We ran HSE06 on a LaRh<sub>2</sub>P<sub>2</sub>(100) slab [P4/nmm, tetragonal] (6.2 Å film) and found that its calculated bandgap is 0.00 eV.

When a Zr<sub>2</sub>VSi<sub>2</sub>(100) slab [P4/mbm, tetragonal] (13.3 Å film) is calculated with r2SCAN, the surface energy σ is 2.22 J/m2.

When the point defect Se<sub>Co</sub><sup>0</sup> in Co<sub>4</sub>PdSe<sub>8</sub> [I-4m2, tetragonal] (26-atom cell) is calculated with r2SCAN, the D(E) averaged from about 0.4 eV below to about 0.4 eV above E<sub>F</sub> is 0.504 states/eV per atom.

When W<sub>2</sub>O<sub>3</sub>I<sub>4</sub> [P-1, triclinic] is calculated with HSE06, the calculated highest occupied to lowest unoccupied eigenvalue gap is 0.000 eV.

When KRbAg<sub>2</sub>O<sub>4</sub> [Amm2, orthorhombic] is calculated with optPBE-vdW, the Hill shear modulus is 13.40 GPa, the Young's modulus (Voigt–Reuss–Hill average) is 35.13 GPa, the maximum zone-centre phonon frequency ω<sub>max</sub> of the modelled cell is 556.4 1/cm, the Poisson's ratio ν<sub>H</sub> in the Hill approximation is 0.311, the speed of sound (longitudinal, polycrystalline) is 3.450 km s⁻¹ and the polycrystalline shear wave velocity is 1.807 km s⁻¹.

When a sheet of HfZrS<sub>2</sub>Se<sub>2</sub> [Cm, monoclinic] (3 layers) is calculated with r²SCAN+D3(BJ) (remark: doubtful), the VBM depth below vacuum is 6.13 eV.

We ran r2SCAN on the point defect v<sub>Nb</sub><sup>0</sup> in Ta<sub>3</sub>Nb<sub>2</sub> [I4/mmm, tetragonal] (25-atom cell) and found that its mean radial shift ⟨Δr⟩ of the defect's first neighbours (negative if inward) is -0.080 Å and its largest displacement magnitude among host-lattice atoms is 0.099 Å.

We ran HSE06 on a Cs<sub>2</sub>CdAsH(100) slab [P2<sub>1</sub>/m, monoclinic] (21.7 Å film) and found that its CBM depth below vacuum is 0.88 eV.

When the point defect Ba<sub>Cs</sub> in CsTe [Pbam, orthorhombic] (6.25% Ba) is calculated with B1WC (remark: doubtful: the k-mesh, or the interpolation on it, may be too coarse), the calculated highest occupied to lowest unoccupied eigenvalue gap is 0.451 eV.

When the point defect v<sub>Be</sub><sup>0</sup> in BeZnS<sub>2</sub> [Pna2<sub>1</sub>, orthorhombic] (32-atom cell) is calculated with r2SCAN, the net spin magnetisation per cell is 1.904 μ_B and the largest local magnetic moment (spin contribution) is 0.244 μ_B.

When Ir substituting for Pt in BaMgPt2Zn [I-4m2] (1 in 10) is calculated with PBEsol, the D(E) averaged from about 0.4 eV below to about 0.4 eV above E<sub>F</sub> is 0.363 states/eV per atom.

We ran PET-MAD-S 1.6 (machine-learned potential) on ZrNb<sub>3</sub>Ta<sub>2</sub>Au<sub>4</sub> [Amm2, orthorhombic] and found that its ΔH<sub>f</sub> is -0.24 eV/atom.